Simulation summary

At the WC level, In4PN3 [P-43m] (remark: doubtful: it includes the strain energy of another functional's geometry) shows a ΔH_mix relative to InP (F-43m) and InN (F-43m) of 122.2 meV/atom.